| Formula | Space group | Theory | Result |
|---|---|---|---|
| monoclinic K2Tl3I5 | C2/m, monoclinic | r²SCAN+rVV10 | volume 47 Å3/atom |
| orthorhombic Mn5AlGe2B | Cmcm, orthorhombic | DFT-r2SCAN | calculated density 6.71 g/cm^3; decomposition energy (negative if stable) 80 meV atom⁻¹; cohesive energy E_c 3.94 eV/atom; density of states at the Fermi energy 0.45 per eV per atom |
| rhombohedral CrB3S6 | R-3, rhombohedral | DFT-r2SCAN | calculated density 2.27 g/cm^3; decomposition energy (negative if stable) 103 meV atom⁻¹; cohesive energy E_c 4.51 eV/atom |
| Gd6MgZnAl2 | Cmm2 | DFT-PBE | enthalpy of formation -0.2 eV/atom |